{"compound": "Ti2N", "space_group": "P42/mnm", "system": "Hf migration by the vacancy mechanism, on Ti's site, paired with a vacancy of Ti", "method": "r2SCAN", "magnetic moment of Hf (at the transition state) [μB]": 0, "relaxation volume (at the transition state) [Å³]": 2.9, "shortest Hf-N distance (at the transition state) [Å]": 2.10}